First-principles data

Fe2CoNi2 (space group Cm, monoclinic) | r2SCAN | magnetic moment 1.8 μB per atom
FeBr2, sheet | PBE | magnetic moment 1.3 μB per atom